| formula | case | theory | remark | log10(D [cm²/s]) (q = +2, T = 100 °C) | log10(D [cm²/s]) (q = +2, T = 200 °C) | log10(D [cm²/s]) (q = +2, T = 300 °C) | log10(D [cm²/s]) (q = +2, T = 400 °C) |
|---|---|---|---|---|---|---|---|
| O-site vacancy in an amorphous InGaZnO4 model cooled at 270 K/ps | 168-atom supercell, sample 8 | DD-PBE0 + transition-state theory with r2SCAN prefactors | a learned potential made the glass; not checked against measurements; corrected for the glass's own relaxation | -17.3 | -14.0 | -11.9 | -10.5 |